## 4H-SiC, Ge on the Si site complexed with B on the Si site, 4H polytype, charge 0, spin 1/2, on the hexagonal site of Si and the hexagonal site of Si, about C1 symmetry, nucleus: Ge with 4 C at 1.96 to 1.98 Å, part of the defect, 3.66 Å from the atom with the most spin
DFT-HSE06 results
remark: the isotropic part lacks core polarization
principal ⁷³Ge hyperfine value (smallest in size): 0.69 MHz
principal ⁷³Ge hyperfine value (middle in size): 0.86 MHz
principal ⁷³Ge hyperfine value (largest in size): 0.94 MHz

## monoclinic ZrO₂, Ge on the Zr site complexed with Al on the Zr site, charge 0, spin 1/2, about C1 symmetry, nucleus: Ge with 4 O at 1.80 to 1.83 Å, part of the defect, 2.7 Å from the atom with the most spin
DFT-HSE06 results
remark: a lower, rearranged state exists; the isotropic part lacks core polarization
principal ⁷³Ge hyperfine value (smallest in size): 3.32 MHz
principal ⁷³Ge hyperfine value (middle in size): 3.53 MHz
principal ⁷³Ge hyperfine value (largest in size): 3.90 MHz

## rutile GeO2 (P42/mnm), Sb on Ge's site next to a vacancy of Ge, charge -2, spin 1/2, about C1 symmetry, nucleus: Ge with 6 O at 1.87 to 1.94 Å, 3.27 Å from the atom with the most spin
DFT-HSE06 results
remark: the isotropic part lacks core polarization
principal ⁷³Ge hyperfine value (smallest in size): 1.27 MHz
principal ⁷³Ge hyperfine value (middle in size): 1.48 MHz
principal ⁷³Ge hyperfine value (largest in size): 1.53 MHz

## α-Ge, substitutional N complexed with substitutional C, at the measured lattice, charge 0, spin 1/2, about C3v symmetry, nucleus: Ge with 4 Ge at 2.44 to 2.47 Å, 3.54 Å from the atom with the most spin, mean of 3 alike
DFT-HSE06 results
remark: the isotropic part lacks core polarization
principal ⁷³Ge hyperfine value (smallest in size): -11.1 MHz
principal ⁷³Ge hyperfine value (middle in size): -11.4 MHz
principal ⁷³Ge hyperfine value (largest in size): -19.5 MHz